Calculated properties

Crystal	Space group	Theory	Formation energy [eV per atom]	experimental value
MnF4	C2/c	r2SCAN+U+rVV10	-2.4	MnF4 (phase not stated): formation enthalpy = -1108 kJ/mol, or -2.297 eV/atom (298 K)
SrCo2Ga5	Immm	r2SCAN	-0.3	-
MgFe3P2	C2/m	r2SCAN	-0.4	-
RaCu3O4	Cmmm	r2SCAN+U	-1.3	-